Calculated properties

Formula & Space group & Case & Functional & EPC constant λ (r2SCAN, SOC-corrected where applicable) \\
\hline
tetragonal intermetallic Ca2Zn & I4/mmm & - & linear response in r2SCAN & 0.29 \\
rhombohedral barium oxide Ba4O3 & R-3m & - & linear response in r2SCAN & 0.38 \\
orthorhombic samarium silver arsenide SmAgAs2 & Pnma & - & linear response in r2SCAN & 0.22 \\
trigonal intermetallic CaLa2In3 & P-3m1 & - & linear response in r2SCAN & 0.59 \\
tetragonal intermetallic Ba2Mg & I4/mmm & - & linear response in r2SCAN & 0.36 \\
tetragonal barium nickel phosphide BaNi2P2 & I4/mmm & - & linear response in r2SCAN & 0.65 \\
Y2MgNi2 & P4/mbm & spin-orbit: if heavy & linear response in r2SCAN & 0.42 \\
L12 Ni3Si & - & - & linear response in r2SCAN & 0.13 \\
trigonal intermetallic Pd2In3 & P-3m1 & - & linear response in r2SCAN & 0.25 \\